Simulation summary

Formula	Space group	Theory	ρλ along the worst axis [×10⁻¹⁶ Ω m²]
Ni3Sn2	R-3m, No. 166	r2SCAN	21.6
GaRhO4	P21/c, No. 14	r2SCAN	292